First-principles data

| crystal | symmetry | theory | calculated energy gap [eV] |
|---|---|---|---|
| Rh2PdIn2S2 | C2/m | HSE06 | 0.00 |